DFT results

Within ωB97M-V/SMD//B3LYP-D4, the first intermediate in the aqueous cleavage of the Ga-N bond of Ga(OH)2(H2O)-NHGa(OH)2(H2O) (a cluster model of GaN) by HF2⁻ with NH4⁺ (3 further explicit waters, etchant at 1 mol/L, its parts already together, a path on which the metal first binds the new group; at this point: with the bond whole and a new group other than water on the metal) is found to have a WBI of the Ga–N bond to the leaving group of 0.51, a net atomic charge of the gallium centre from intrinsic atomic orbitals of 1.38 e, a leaving N atom charge (IAO) of -0.96 e and a Wiberg bond index of the newly formed Ga–F bond of 0.56.